AlH(CH3)2* dissociation to AlH(CH3)* and CH3* on the Al-terminated θ-CuAl2(001) surface at an acac precoverage of 2.2 nm⁻², 1.83 nm² cell, acac: acetylacetonate by r2SCAN+rVV10//rev-vdW-DF2 (remark: the same calculation in rev-vdW-DF2 missed its lab check on clean surfaces' barriers; the layer has a lower arrangement that the search missed; the surface itself rearranges; counts from the reactant's rearranged layer; the clean surface's cell may differ in width) => transition-state destabilization relative to the clean surface, both energies referenced to the gas (positive = less stable) 0.01 eV
reaction Ru(cymene)(chd)* → Ru(cyclo[C(C(CH3)2)CHCHC(CH3)CHCH])(chd)* + H* on Ru(0001) precovered with 3.8 NH per nm², 1.59 nm² cell, chd: 1,3-cyclohexadiene, cymene: p-cymene by optB88-vdW//rev-vdW-DF2 (remark: the same calculation in rev-vdW-DF2 missed its lab check on clean surfaces' barriers; the barrier may be too high, as the path starts above the reactants' lowest state; it binds differently on the clean surface) => transition-state destabilization relative to the clean surface, both energies referenced to the gas (positive = less stable) 0.98 eV
reaction AlH3(N(CH3)3)* → AlH2(N(CH3)3)* + H* on Al/Ni-terminated NiAl(110) precovered with 1.8 (Cp) per nm², lateral cell area: 1.64 nm² by rev-vdW-DF2 (remark: this method missed its lab check on clean surfaces' barriers; the clean surface's cell may differ in width) => transition-state destabilization relative to the clean surface, both energies referenced to the gas (positive = less stable) 0.18 eV
the reaction Ir(EtCp)(cod)* → Ir(cod)* + (EtCp)* on Ir(111) precovered with 1.2 (EtCp) per nm², 1.61 nm² cell, cod: 1,5-cyclooctadiene by rev-vdW-DF2 (remark: this method missed its lab check on clean surfaces' barriers; the barrier may be too high, as the path starts above the reactants' lowest state; the saddle is mainly another motion than the bond's breaking; it binds differently on the clean surface; the clean surface's value is doubtful) => transition-state destabilization relative to the clean surface, both energies referenced to the gas (positive = less stable) 0.40 eV
dissociation of adsorbed HCOOH into adsorbed HCOO and H on C-precovered Rh(111) (4.0 C atoms per nm²), lateral cell area: 1.01 nm² by r2SCAN+rVV10//rev-vdW-DF2 (remark: the same calculation in rev-vdW-DF2 missed its lab check on clean surfaces' barriers; the slab's lower magnetic state isn't used; the clean surface's value is doubtful) => transition-state destabilization relative to the clean surface, both energies referenced to the gas (positive = less stable) 0.23 eV
dissociation of adsorbed SiH4 into adsorbed SiH3 and H on Br-precovered Mo(110) (3.6 Br atoms per nm²), lateral cell area: 1.12 nm² by r2SCAN+rVV10//rev-vdW-DF2 (remark: the same calculation in rev-vdW-DF2 missed its lab check on clean surfaces' barriers; the clean surface's value is doubtful) => transition-state destabilization relative to the clean surface, both energies referenced to the gas (positive = less stable) 0.31 eV
the reaction SiH3N(CH3)2* → SiH2N(CH3)2* + H* on Ni-terminated δ-Ni2Si(100) (axes b < a < c) precovered with 1.3 iPr-amd per nm², 1.57 nm² cell, iPr-amd: N,N'-diisopropylacetamidinate by optB88-vdW//rev-vdW-DF2 (remark: the same calculation in rev-vdW-DF2 missed its lab check on clean surfaces' barriers; the layer rearranges into a higher form than its reference, and a lower one may exist; the clean surface's cell may differ in width) => transition-state destabilization relative to the clean surface, both energies referenced to the gas (positive = less stable) 0.61 eV
the reaction SiBr2* → SiBr* + Br* on Si-terminated C54-TiSi2(111) precovered with 17.6 Si per nm², 1.36 nm² cell by optB88-vdW//rev-vdW-DF2 (remark: the same calculation in rev-vdW-DF2 missed its lab check on clean surfaces' barriers; the layer has a lower arrangement that the search missed; the barrier may be far too high, as the path may not begin at the reactant's lowest pose; the surface itself rearranges; the layer rearranges into a lower form than its reference; the search may have missed a lower arrangement of the layer; the clean surface's value is doubtful) => transition-state destabilization relative to the clean surface, both energies referenced to the gas (positive = less stable) -0.99 eV
reaction Co(tmeda)Cl2* + Si* → Co(tmeda)Cl* + SiCl* on Co/Si-terminated CoSi(100) precovered with 14.1 Si per nm², 1.56 nm² cell, tmeda: tetramethylethylenediamine by RPBE//rev-vdW-DF2 (remark: the surface itself rearranges; the clean surface was searched harder than the layer; it binds differently on the clean surface; the clean surface's cell may differ in width) => transition-state destabilization relative to the clean surface, both energies referenced to the gas (positive = less stable) 1.62 eV
reaction Si2H6* → SiH3SiH2* + H* on Si-terminated tetragonal MoSi2(112) precovered with 4.0 N(CH3)2 per nm², lateral cell area: 1.24 nm² by optB88-vdW//rev-vdW-DF2 (remark: the same calculation in rev-vdW-DF2 missed its lab check on clean surfaces' barriers; the barrier may be too high, as the path starts above the reactants' lowest state; the saddle is mainly another motion than the bond's breaking; it binds differently on the clean surface) => transition-state destabilization relative to the clean surface, both energies referenced to the gas (positive = less stable) 0.60 eV
bond cleavage in SiHCl3* yielding SiHCl2* and Cl* on the Ni/Si-terminated (111) facet of NiSi decorated with Si adatoms at 2.6 nm⁻², lateral cell area: 1.16 nm² by RPBE//rev-vdW-DF2 (remark: the clean surface was searched harder than the layer) => transition-state destabilization relative to the clean surface, both energies referenced to the gas (positive = less stable) 0.54 eV